At the TASK level, CaCu5-type Cu5Y (remark: not checked against measurements) shows an a-axis ρ₀λ figure of merit in the constant-mean-free-path approximation of 13.7 ×10⁻¹⁶ Ω m², a product of bulk resistivity and electron mean free path for current along c, with constant mean free path of 6.11 ×10⁻¹⁶ Ω m² and a direction-averaged ρ₀λ product (constant mean free path approximation) of 9.68 ×10⁻¹⁶ Ω m².
According to r2SCAN + SOC, AlB2-type LuB2 [P6/mmm] (r2SCAN structure) has an a-axis ρ₀λ figure of merit in the constant-mean-free-path approximation of 10.3 ×10⁻¹⁶ Ω m², a product of bulk resistivity and electron mean free path for current along c, with constant mean free path of 12.4 ×10⁻¹⁶ Ω m² and a resistivity scaling figure of merit ρλ (constant-λ approximation, from orientation-averaged σ) of 10.9 ×10⁻¹⁶ Ω m².
According to DFT-r2SCAN, Nb4N5 [I4/m] (r2SCAN structure) has an a-axis ρ₀λ figure of merit in the constant-mean-free-path approximation of 35.0 ×10⁻¹⁶ Ω m², a product of bulk resistivity and electron mean free path for current along c, with constant mean free path of 7.12 ×10⁻¹⁶ Ω m² and a resistivity scaling figure of merit ρλ (constant-λ approximation, from orientation-averaged σ) of 15.2 ×10⁻¹⁶ Ω m².
At the DFT-PBEsol level, ZnNiSb [F-43m] (remark: not checked against measurements) shows a ρ₀λ figure of merit in the constant-mean-free-path approximation of 9.78 ×10⁻¹⁶ Ω m².
According to r2SCAN + SOC, Ga6Y [P4/nbm] (r2SCAN structure) has an a-axis ρ₀λ figure of merit in the constant-mean-free-path approximation of 20.7 ×10⁻¹⁶ Ω m², a product of bulk resistivity and electron mean free path for current along c, with constant mean free path of 52.4 ×10⁻¹⁶ Ω m² and a resistivity scaling figure of merit ρλ (constant-λ approximation, from orientation-averaged σ) of 25.9 ×10⁻¹⁶ Ω m².
According to DFT-PBEsol, PtBiTe [P213] (r2SCAN structure) (remark: without dispersion, so weakly bound layers or chains may lie too far apart) has a ρ₀λ figure of merit in the constant-mean-free-path approximation of 19.2 ×10⁻¹⁶ Ω m².
At the DFT-r2SCAN level, PbInRh3S2 [R-3m] (r2SCAN structure) shows an a-axis ρ₀λ figure of merit in the constant-mean-free-path approximation of 37.0 ×10⁻¹⁶ Ω m², a product of bulk resistivity and electron mean free path for current along c, with constant mean free path of 105 ×10⁻¹⁶ Ω m² and a resistivity scaling figure of merit ρλ (constant-λ approximation, from orientation-averaged σ) of 47.3 ×10⁻¹⁶ Ω m².
According to DFT-PBEsol, LuPt2B [P6222] (r2SCAN structure) has an a-axis ρ₀λ figure of merit in the constant-mean-free-path approximation of 62.0 ×10⁻¹⁶ Ω m², a product of bulk resistivity and electron mean free path for current along c, with constant mean free path of 51.6 ×10⁻¹⁶ Ω m² and a resistivity scaling figure of merit ρλ (constant-λ approximation, from orientation-averaged σ) of 58.1 ×10⁻¹⁶ Ω m².
At the r2SCAN + SOC level, Zr5GeSb3 [P63/mcm] (r2SCAN structure) shows an a-axis ρ₀λ figure of merit in the constant-mean-free-path approximation of 33.0 ×10⁻¹⁶ Ω m², a product of bulk resistivity and electron mean free path for current along c, with constant mean free path of 18.5 ×10⁻¹⁶ Ω m² and a resistivity scaling figure of merit ρλ (constant-λ approximation, from orientation-averaged σ) of 26.1 ×10⁻¹⁶ Ω m².
At the TASK level, NbS [P-6m2] (remark: not checked against measurements) shows an a-axis ρ₀λ figure of merit in the constant-mean-free-path approximation of 9.74 ×10⁻¹⁶ Ω m², a product of bulk resistivity and electron mean free path for current along c, with constant mean free path of 6.37 ×10⁻¹⁶ Ω m² and a direction-averaged ρ₀λ product (constant mean free path approximation) of 8.28 ×10⁻¹⁶ Ω m².
According to DFT-PBEsol, CaIrIn4 [Pmma] (r2SCAN structure, axes b < c < a) has an a-axis ρ₀λ figure of merit in the constant-mean-free-path approximation of 36.5 ×10⁻¹⁶ Ω m², a (ρ₀λ)_b, constant mean free path of 21.0 ×10⁻¹⁶ Ω m², a product of bulk resistivity and electron mean free path for current along c, with constant mean free path of 37.1 ×10⁻¹⁶ Ω m² and a resistivity scaling figure of merit ρλ (constant-λ approximation, from orientation-averaged σ) of 29.5 ×10⁻¹⁶ Ω m².
According to DFT-PBEsol, Cu4TlSe3 [P4/mmm] (r2SCAN structure) has an a-axis ρ₀λ figure of merit in the constant-mean-free-path approximation of 22.5 ×10⁻¹⁶ Ω m², a product of bulk resistivity and electron mean free path for current along c, with constant mean free path of 98.2 ×10⁻¹⁶ Ω m² and a resistivity scaling figure of merit ρλ (constant-λ approximation, from orientation-averaged σ) of 30.3 ×10⁻¹⁶ Ω m².
At the LAK level, CuLaSi [P63/mmc] (r2SCAN structure) shows an a-axis ρ₀λ figure of merit in the constant-mean-free-path approximation of 33.1 ×10⁻¹⁶ Ω m², a product of bulk resistivity and electron mean free path for current along c, with constant mean free path of 79.7 ×10⁻¹⁶ Ω m² and a resistivity scaling figure of merit ρλ (constant-λ approximation, from orientation-averaged σ) of 41.1 ×10⁻¹⁶ Ω m².
At the DFT-HSE06 level, SnZnY [P63/mmc] (r2SCAN structure) shows an a-axis ρ₀λ figure of merit in the constant-mean-free-path approximation of 47.8 ×10⁻¹⁶ Ω m², a product of bulk resistivity and electron mean free path for current along c, with constant mean free path of 85.0 ×10⁻¹⁶ Ω m² and a resistivity scaling figure of merit ρλ (constant-λ approximation, from orientation-averaged σ) of 56.0 ×10⁻¹⁶ Ω m².
According to LAK, Pb2BiAuTe2S3 [Pmmn] (r2SCAN structure, axes a < c < b) (remark: without dispersion, so weakly bound layers or chains may lie too far apart) has an a-axis ρ₀λ figure of merit in the constant-mean-free-path approximation of 54.3 ×10⁻¹⁶ Ω m², a (ρ₀λ)_b, constant mean free path of 71.5 ×10⁻¹⁶ Ω m², a product of bulk resistivity and electron mean free path for current along c, with constant mean free path of 35300 ×10⁻¹⁶ Ω m² and a resistivity scaling figure of merit ρλ (constant-λ approximation, from orientation-averaged σ) of 92.5 ×10⁻¹⁶ Ω m².
At the LAK level, AlLa [Cmcm] (r2SCAN structure, axes c < b < a) shows an a-axis ρ₀λ figure of merit in the constant-mean-free-path approximation of 57.7 ×10⁻¹⁶ Ω m², a (ρ₀λ)_b, constant mean free path of 37.4 ×10⁻¹⁶ Ω m², a product of bulk resistivity and electron mean free path for current along c, with constant mean free path of 28.3 ×10⁻¹⁶ Ω m² and a resistivity scaling figure of merit ρλ (constant-λ approximation, from orientation-averaged σ) of 37.8 ×10⁻¹⁶ Ω m².
At the DFT-r2SCAN level, lutetium dodecaboride (LuB12) [Fm-3m] (r2SCAN structure) shows a ρ₀λ figure of merit in the constant-mean-free-path approximation of 18.4 ×10⁻¹⁶ Ω m².
At the LAK level, Au2Nb [P6/mmm] (remark: not checked against measurements; the lattice has imaginary phonons at 295 K in one or more functionals) shows an a-axis ρ₀λ figure of merit in the constant-mean-free-path approximation of 29.8 ×10⁻¹⁶ Ω m², a product of bulk resistivity and electron mean free path for current along c, with constant mean free path of 9.54 ×10⁻¹⁶ Ω m² and a direction-averaged ρ₀λ product (constant mean free path approximation) of 17.5 ×10⁻¹⁶ Ω m².
According to DFT-PBEsol, Rh3LaSi2 [P6/mmm] (r2SCAN structure) has an a-axis ρ₀λ figure of merit in the constant-mean-free-path approximation of 41.0 ×10⁻¹⁶ Ω m², a product of bulk resistivity and electron mean free path for current along c, with constant mean free path of 8.08 ×10⁻¹⁶ Ω m² and a resistivity scaling figure of merit ρλ (constant-λ approximation, from orientation-averaged σ) of 17.4 ×10⁻¹⁶ Ω m².
According to LAK, Ag2BaAs2 [I4/mmm] (r2SCAN structure) has an a-axis ρ₀λ figure of merit in the constant-mean-free-path approximation of 71.0 ×10⁻¹⁶ Ω m², a product of bulk resistivity and electron mean free path for current along c, with constant mean free path of 37.4 ×10⁻¹⁶ Ω m² and a resistivity scaling figure of merit ρλ (constant-λ approximation, from orientation-averaged σ) of 54.6 ×10⁻¹⁶ Ω m².
According to DFT-PBEsol, SnRhZr [P-62c] (r2SCAN structure) has an a-axis ρ₀λ figure of merit in the constant-mean-free-path approximation of 100 ×10⁻¹⁶ Ω m², a product of bulk resistivity and electron mean free path for current along c, with constant mean free path of 15.2 ×10⁻¹⁶ Ω m² and a resistivity scaling figure of merit ρλ (constant-λ approximation, from orientation-averaged σ) of 35.0 ×10⁻¹⁶ Ω m².
At the DFT-r2SCAN level, PdCd [P4/mmm] (r2SCAN structure) shows an a-axis ρ₀λ figure of merit in the constant-mean-free-path approximation of 14.6 ×10⁻¹⁶ Ω m², a product of bulk resistivity and electron mean free path for current along c, with constant mean free path of 8.53 ×10⁻¹⁶ Ω m² and a resistivity scaling figure of merit ρλ (constant-λ approximation, from orientation-averaged σ) of 11.8 ×10⁻¹⁶ Ω m².
According to DFT-PBEsol, HgY [Pm-3m] (r2SCAN structure) has a ρ₀λ figure of merit in the constant-mean-free-path approximation of 12.3 ×10⁻¹⁶ Ω m².
At the DFT-r2SCAN level, Ni5Ge3 [C2/c] (r2SCAN structure, axes c < b < a) shows a resistivity scaling figure of merit ρλ (constant-λ approximation, from orientation-averaged σ) of 13.9 ×10⁻¹⁶ Ω m².
According to DFT-PBEsol, Cd2Sr [Imma] (r2SCAN structure, axes a < b < c) has an a-axis ρ₀λ figure of merit in the constant-mean-free-path approximation of 18.4 ×10⁻¹⁶ Ω m², a (ρ₀λ)_b, constant mean free path of 20.6 ×10⁻¹⁶ Ω m², a product of bulk resistivity and electron mean free path for current along c, with constant mean free path of 19.6 ×10⁻¹⁶ Ω m² and a resistivity scaling figure of merit ρλ (constant-λ approximation, from orientation-averaged σ) of 19.5 ×10⁻¹⁶ Ω m².
According to DFT-r2SCAN, In9Ir2Ba [P6/mmm] (r2SCAN structure) has an a-axis ρ₀λ figure of merit in the constant-mean-free-path approximation of 50.9 ×10⁻¹⁶ Ω m², a product of bulk resistivity and electron mean free path for current along c, with constant mean free path of 33.1 ×10⁻¹⁶ Ω m² and a resistivity scaling figure of merit ρλ (constant-λ approximation, from orientation-averaged σ) of 43.2 ×10⁻¹⁶ Ω m².
According to DFT-PBEsol, InLa2Ge2 [P4/mbm] (r2SCAN structure) has an a-axis ρ₀λ figure of merit in the constant-mean-free-path approximation of 31.3 ×10⁻¹⁶ Ω m², a product of bulk resistivity and electron mean free path for current along c, with constant mean free path of 15.2 ×10⁻¹⁶ Ω m² and a resistivity scaling figure of merit ρλ (constant-λ approximation, from orientation-averaged σ) of 23.2 ×10⁻¹⁶ Ω m².
At the DFT-r2SCAN level, Zn3La2Ge6 [Cmcm] (r2SCAN structure, axes c < a < b) shows an a-axis ρ₀λ figure of merit in the constant-mean-free-path approximation of 32.7 ×10⁻¹⁶ Ω m², a (ρ₀λ)_b, constant mean free path of 98.8 ×10⁻¹⁶ Ω m², a product of bulk resistivity and electron mean free path for current along c, with constant mean free path of 32.8 ×10⁻¹⁶ Ω m² and a resistivity scaling figure of merit ρλ (constant-λ approximation, from orientation-averaged σ) of 42.1 ×10⁻¹⁶ Ω m².
According to DFT-HSE06, Ni3Bi2S2 [C2/m] (r2SCAN structure, axes c < b < a) has a resistivity scaling figure of merit ρλ (constant-λ approximation, from orientation-averaged σ) of 21.4 ×10⁻¹⁶ Ω m².
According to LAK, Ni11Hf9 [I4/m] (r2SCAN structure) has an a-axis ρ₀λ figure of merit in the constant-mean-free-path approximation of 23.2 ×10⁻¹⁶ Ω m², a product of bulk resistivity and electron mean free path for current along c, with constant mean free path of 21.8 ×10⁻¹⁶ Ω m² and a resistivity scaling figure of merit ρλ (constant-λ approximation, from orientation-averaged σ) of 22.7 ×10⁻¹⁶ Ω m².
According to DFT-r2SCAN, V3CP [Cmcm] (r2SCAN structure, axes a < c < b) has an a-axis ρ₀λ figure of merit in the constant-mean-free-path approximation of 10.4 ×10⁻¹⁶ Ω m², a (ρ₀λ)_b, constant mean free path of 20.8 ×10⁻¹⁶ Ω m², a product of bulk resistivity and electron mean free path for current along c, with constant mean free path of 8.49 ×10⁻¹⁶ Ω m² and a resistivity scaling figure of merit ρλ (constant-λ approximation, from orientation-averaged σ) of 11.5 ×10⁻¹⁶ Ω m².
At the DFT-HSE06 level, CrB-type niobium monoboride [Cmcm] (r2SCAN structure, axes c < a < b) shows an a-axis ρ₀λ figure of merit in the constant-mean-free-path approximation of 19.5 ×10⁻¹⁶ Ω m², a (ρ₀λ)_b, constant mean free path of 13.2 ×10⁻¹⁶ Ω m², a product of bulk resistivity and electron mean free path for current along c, with constant mean free path of 12.8 ×10⁻¹⁶ Ω m² and a resistivity scaling figure of merit ρλ (constant-λ approximation, from orientation-averaged σ) of 14.6 ×10⁻¹⁶ Ω m².